{"compound": "CdZnO₂", "space_group": "No. 36", "system": "(010) surface, slab thickness = 12.6 Å", "method": "BEEF-vdW", "ionization potential [eV]": 5.57}
{"compound": "MgPb₃S₄", "space_group": "No. 166", "method": "HSE06", "calculated band gap [eV]": 0.83}
{"compound": "CoPt₃Ni₂", "space_group": "No. 65", "method": "r2SCAN", "density of states within about 0.4 eV of the Fermi level [states/eV per atom]": 0.961, "spin polarisation near the Fermi level [%]": -59.54, "largest spin moment on one atom [μB]": 2.155}
{"compound": "MgZn₂O₃", "space_group": "No. 156", "system": "Ga substitutional on Zn (site 4 of 4), 1 of 16 replaced", "method": "vdW-DF3-opt2", "remark": "doubtful", "substitution energy [eV]": -0.15}
{"compound": "ZrTiI₄", "system": "Ta substitutional on Zr in a sheet, 1 of 6 replaced", "method": "r2SCAN", "net spin moment of the cell [μB]": 1, "largest spin moment on one atom [μB]": 1.407}
{"compound": "Co₂Pd₉Au", "space_group": "No. 123", "method": "PBEsol", "density of states within about 0.4 eV of the Fermi level [states/eV per atom]": 1.294, "spin polarisation near the Fermi level [%]": -49.08, "largest spin moment on one atom [μB]": 2.115}
{"compound": "K₂WO₃S", "space_group": "No. 2", "system": "Nb substitutional on W, 1 of 4 replaced", "method": "LDA", "net spin moment of the cell [μB]": 1, "largest spin moment on one atom [μB]": 0.503}
{"compound": "Ba₃SnCl₂", "space_group": "No. 71", "system": "(010) surface, slab thickness = 9.9 Å", "method": "r2SCAN", "surface energy [J/m²]": 0.35}
{"compound": "Pt₃Ga", "system": "slab cut parallel to the (101) plane, ~9 Å thick, outermost Pt replaced by Co", "method": "r2SCAN", "calculated band gap [eV]": 0.00}
{"compound": "Bi₄STeSe₄", "space_group": "No. 8", "method": "HSE06+D3", "volume [Å³ per atom]": 29.7}
{"compound": "TiMoSTe₃", "space_group": "No. 156", "system": "Ta substitutional on Ti, 1 of 4 replaced", "method": "rVV10", "calculated gap between filled and empty levels [eV]": 0.000}
{"compound": "InAlS3", "space_group": "C2/m", "system": "sheet, 1 layer", "method": "rVV10", "electron affinity [eV]": 5.49}